MgInF5 (C2/c) was studied in r²SCAN, where its Fröhlich coupling constant αh equals 12 and its Fröhlich α for electrons equals 4.3.

Within r²SCAN, SnZnSbP (Cc) is found to have a Fröhlich coupling constant αh of 0.098 and a Fröhlich α for electrons of 0.044.

CoAs2 (P21/c) was studied in r²SCAN (remark: By 300 K the gap moves by over half of itself, which is too much for a theory of second order), where its Fröhlich coupling constant αh equals 0.13 and its Fröhlich α for electrons equals 0.19.

CdMg2S3 (Fdd2) was studied in r²SCAN, where its Fröhlich coupling constant αh equals 2.1 and its Fröhlich α for electrons equals 0.86.

Within r²SCAN, Hf2MgO5 (Cmcm) is found to have a Fröhlich coupling constant αh of 3.5 and a Fröhlich α for electrons of 1.9.

Within r²SCAN, MgCdTe2 (Pmn21) is found to have a Fröhlich coupling constant αh of 0.97 and a Fröhlich α for electrons of 0.48.

Sn(SeO3)2 (P21/c) was studied in r²SCAN, where its Fröhlich coupling constant αh equals 8.2 and its Fröhlich α for electrons equals 4.0.

SrS2C2N2 (C2/c) was studied in r²SCAN, where its Fröhlich coupling constant αh equals 5.6 and its Fröhlich α for electrons equals 5.4.